Computed values

formula	space group	system	theory	remark	volume [Å³ per atom]
Cl4 Rb2 Sn1	No. 12	-	PET-OMat-S (machine-learned potential)	doubtful: it relaxed to a cell whose proportions differ from the given one's by over 8%	34.3
Bi1 K4 Na2 Sb1	No. 187	-1.2% [1-100] uniaxial strain	PET-MAD-S 1.6 (machine-learned potential)	-	38.5
W2MoCo3	Pmm2	at 1.5 GPa	PET-OMAD-S (machine-learned potential)	-	12.8
lead orthogermanate	No. 139	under 16 GPa pressure	SevenNet-l3i5+D3(BJ) (machine-learned potential)	-	12.4
Sc3Pd2Cu	P-3m1	-	HISS	-	17.8
Cl1 Sb1 Se1	No. 11	-	PET-OMAD-S+D3(BJ) (machine-learned potential)	-	25.9
Ge3 S2 Te4	No. 156	under 4 GPa pressure	LDA	-	22.2
beryllium telluride	No. 216	-	r2SCANh	-	22.5
Co2 Si3 Ti3	No. 63	-2.4% [010] uniaxial strain	PET-OMat-S (machine-learned potential)	-	13.5
Ba1 Cr1 S2	No. 129	+1.5% isotropic strain within the (001) plane	MACE-MPA-0 (machine-learned potential)	-	25.2
Fe7 Ni3	No. 12	+2% [001] uniaxial strain	PBEsol	-	10.9
Hf1 In1 Zr6	No. 38	+0.8% [001] uniaxial strain	PET-OMat-S (machine-learned potential)	-	23.0